Computed values

formula, system, functional, remark, result
CH3C(CH)CH3 adsorbed on the Ru(10-11) surface, -, rev-vdW-DF2, -, "sum of net atomic Bader charges over the adsorbate -0.41 e; work-function difference between the surface with and without the adsorbate, one adsorbate per 0.93 nm² -0.71 eV; top harmonic vibrational frequency of the adsorbed species 3020 cm-1"
AlEt3 adsorbed on bare C54-TiSi2(001), 0.64 intact molecules per nm², r²SCAN+rVV10, "the thin slab distorts; the surface is metastable, as it has a lower form", "adsorbate charge state from Bader charge analysis (net charge, electron gain negative) -0.12 e; work function change upon adsorption -0.19 eV"
Al(acetylacetonate)(CH3)/CoAl(110) (Al/Co-terminated), acac: acetylacetonate, rev-vdW-DF2, the program warned about an electronic state, "sum of net atomic Bader charges over the adsorbate -0.77 e; work-function difference between the surface with and without the adsorbate, one adsorbate per 0.91 nm² -0.60 eV; top harmonic vibrational frequency of the adsorbed species 3022 cm-1"
CH adsorbed on the Rh(111) surface precovered with 4.0 × 10^14 C atoms/cm², 1.01 nm² surface supercell, rev-vdW-DF2, -, sum of net atomic Bader charges over the adsorbate -0.22 e; adsorption-induced work function change -0.23 eV; top harmonic vibrational frequency of the adsorbed species 3009 cm-1
CHNH adsorbed on Mo(110), -, rev-vdW-DF2, -, "sum of net atomic Bader charges over the adsorbate -1.03 e; work-function difference between the surface with and without the adsorbate, one adsorbate per 1.12 nm² -0.48 eV; top harmonic vibrational frequency of the adsorbed species 3309 cm-1"
CH2CHC on Ni/Si-terminated NiSi(111), -, rev-vdW-DF2, -, "sum of net atomic Bader charges over the adsorbate -2.56 e; work-function difference between the surface with and without the adsorbate, one adsorbate per 1.16 nm² -0.29 eV; top harmonic vibrational frequency of the adsorbed species 2966 cm-1"
pyrrole adsorbed on bare Co(0001), "coverage 1.19 per nm², intact", r²SCAN+rVV10, -, "adsorbate charge state from Bader charge analysis (net charge, electron gain negative) -0.41 e; work function change upon adsorption -1.56 eV; size of the Hirshfeld-partitioned spin moment on the adsorbed species 0.26 Bohr magnetons"
AlH(iPr-amd) adsorbed on Cu(111), "iPr-amd: N,N'-diisopropylacetamidinate", rev-vdW-DF2, -, "sum of net atomic Bader charges over the adsorbate 0.61 e; work-function difference between the surface with and without the adsorbate, one adsorbate per 1.41 nm² -1.35 eV; top harmonic vibrational frequency of the adsorbed species 3067 cm-1"
IrO(CH2CHCH2) adsorbed on Ir(111), -, rev-vdW-DF2, -, "sum of net atomic Bader charges over the adsorbate -0.09 e; work-function difference between the surface with and without the adsorbate, one adsorbate per 1.03 nm² -0.37 eV; top harmonic vibrational frequency of the adsorbed species 3014 cm-1"
SiF4/α-cristobalite SiO2(101) with 4.9 Si–CH3 nm⁻², 0.61 intact molecules per nm², r²SCAN+rVV10, -, "adsorbate charge state from Bader charge analysis (net charge, electron gain negative) -0.02 e; shift in the local vacuum level above the surface upon adsorption 0.06 eV"
"Sn(NMe2)4 adsorbed on TiN(111), with a full layer of O in the places of the next N", 1.08 intact molecules per nm², r²SCAN+rVV10, an idealized termination; a bond of the surface opens, "adsorbate charge state from Bader charge analysis (net charge, electron gain negative) 0.22 e; work function change upon adsorption -3.33 eV"
SiH3Cl adsorbate on a hydroxylated monoclinic ZrO2(-111) surface with a bridging OH coverage of 4.5 per nm², 0.75 intact molecules per nm², r²SCAN+rVV10, a bond of the surface opens, "adsorbate charge state from Bader charge analysis (net charge, electron gain negative) 0.16 e; shift in the local vacuum level above the surface upon adsorption 0.55 eV"
Zr(NMe2)4 adsorbed on bare InP(110), 0.68 intact molecules per nm², r²SCAN+rVV10, -, "adsorbate charge state from Bader charge analysis (net charge, electron gain negative) 0.13 e; shift in the local vacuum level above the surface upon adsorption -1.04 eV"
"SiMe3(NHSiMe3) adsorbed on Si(111), with one CH3 on each top Si atom", 0.87 intact molecules per nm², r²SCAN+rVV10, -, "adsorbate charge state from Bader charge analysis (net charge, electron gain negative) 0.00 e; shift in the local vacuum level above the surface upon adsorption -0.16 eV"
COOH adsorbed on Si-terminated PtSi(011) (axes b < a < c), -, rev-vdW-DF2, -, "sum of net atomic Bader charges over the adsorbate -0.68 e; work-function difference between the surface with and without the adsorbate, one adsorbate per 1.58 nm² -0.11 eV; top harmonic vibrational frequency of the adsorbed species 3520 cm-1"
NH3 adsorbate on a bare α-Al2O3(0001) slab, 0.73 intact molecules per nm², r²SCAN+rVV10, -, "adsorbate charge state from Bader charge analysis (net charge, electron gain negative) 0.04 e; shift in the local vacuum level above the surface upon adsorption -0.82 eV"
EtNH2 adsorbed on bare anatase TiO2(101), 0.86 intact molecules per nm², r²SCAN+rVV10, -, "adsorbate charge state from Bader charge analysis (net charge, electron gain negative) 0.12 e; shift in the local vacuum level above the surface upon adsorption -0.80 eV"
SiClN(C(CH3)(NCH3))(CH3) adsorbed on the mixed Co/Si-terminated CoSi(100) surface, -, rev-vdW-DF2, -, "sum of net atomic Bader charges over the adsorbate -0.24 e; work-function difference between the surface with and without the adsorbate, one adsorbate per 1.17 nm² -1.05 eV; top harmonic vibrational frequency of the adsorbed species 3083 cm-1"
CH3CCHCCH2 adsorbed on Al-terminated θ-CuAl2(001), -, rev-vdW-DF2, -, "sum of net atomic Bader charges over the adsorbate -2.64 e; work-function difference between the surface with and without the adsorbate, one adsorbate per 1.46 nm² 0.14 eV; top harmonic vibrational frequency of the adsorbed species 2961 cm-1"
"H2 adsorbed on Si0.5Ge0.5(100) with OH on the Si and H on the Ge of each dimer, on alternate sides of the row", 0.82 intact molecules per nm², r²SCAN+rVV10, one random arrangement of the alloy, "adsorbate charge state from Bader charge analysis (net charge, electron gain negative) -0.01 e; shift in the local vacuum level above the surface upon adsorption -0.01 eV"
"HNMe2 adsorbed on chlorinated monoclinic HfO2(-111), with 2.3 terminal Cl and 6.9 bridging Cl per nm²", "coverage 0.76 per nm², intact", r²SCAN+rVV10, -, "adsorbate charge state from Bader charge analysis (net charge, electron gain negative) 0.05 e; shift in the local vacuum level above the surface upon adsorption -0.41 eV"
Hf(CH3O)(MeCp)2(CH2) adsorbed on Si-terminated HfSi(210) (axes b < c < a), -, rev-vdW-DF2, -, "sum of net atomic Bader charges over the adsorbate -0.93 e; work-function difference between the surface with and without the adsorbate, one adsorbate per 2.14 nm² -0.94 eV; top harmonic vibrational frequency of the adsorbed species 3151 cm-1"
Al(C2H5)3 adsorbed on Al/Ni-terminated NiAl(110) precovered with 4.3 CO per nm², 0.94 nm² cell, rev-vdW-DF2, it may split as it lands, sum of net atomic Bader charges over the adsorbate 0.24 e; adsorption-induced work function change -0.43 eV; top harmonic vibrational frequency of the adsorbed species 3002 cm-1
Ni(CH3C(O)CHC(CH2)O) adsorbate on NiSi2(111) with Si termination, -, rev-vdW-DF2, -, "sum of net atomic Bader charges over the adsorbate -1.82 e; work-function difference between the surface with and without the adsorbate, one adsorbate per 1.15 nm² -0.33 eV; top harmonic vibrational frequency of the adsorbed species 3139 cm-1"